Calculated properties

LC-ωPBE-D3(BJ)/SMD//B3LYP-D4 predicts that the aq. reaction producing HCl + SiH2F(OSiH3) from SiH2F(SiH3) + HOCl (1 M undissociated species in pure water, implicit solvent only) (remark: checked against only a few measurements) has a Gibbs energy of reaction at 25 °C of -443.0 kJ/mol.
ωB97M-V/C-PCM//B3LYP-D4 gives the aqueous reaction Si(OH)3(N(CH3)(SiH3)) + H3PO4 → SiH3(NHCH3) + Si(OH)3(OP(O)(OH)2) (1 M undissociated species in pure water, implicit solvent only) (remark: checked against only a few measurements) a Gibbs energy of reaction at 25 °C of -41.7 kJ/mol.
LC-ωPBE-D3(BJ)/SMD//B3LYP-D4 predicts that the aq. reaction producing GeH2F2 + SiH4 from HF + GeH2F(SiH3) (1 M undissociated species in pure water, implicit solvent only) (remark: checked against only a few measurements; the continuum hydrates HF too weakly) has a Gibbs energy of reaction at 25 °C of -52.1 kJ/mol.
PBE0-D3(BJ)/SMD//B3LYP-D4 predicts that the aqueous reaction H2O2 + Si(OH)3(Si(SiH3)3) → H2O + Si(OH)3(OSi(SiH3)3) (undissociated molecules at 1 mol/L in pure water, no explicit solvent) (remark: checked against only a few measurements) has a Gibbs energy of reaction at 25 °C of -482.0 kJ/mol.